Simulation summary

PET-OMat-S (machine-learned potential) gives CrMnO<sub>6</sub>Ti<sub>2</sub> (R3, #146) (remark: not the ground state) an atomic volume of 11.1 Å3/atom.

PET-OMat-S (machine-learned potential) predicts that CaF<sub>6</sub>MgRb<sub>2</sub> (Fm-3m, #225) (+0.5% [001] uniaxial strain) has an atomic volume of 16.1 Å3/atom.

GGA-PBEsol predicts that Ge<sub>2</sub>NiPt<sub>3</sub>Si<sub>2</sub> (Pm, #6) (+1.2% [001] uniaxial strain) has an atomic volume of 14.9 Å3/atom.

GGA-PBEsol predicts that AlBiO<sub>6</sub>Sc<sub>2</sub> (P-6m2, #187) has an atomic volume of 12.8 Å3/atom.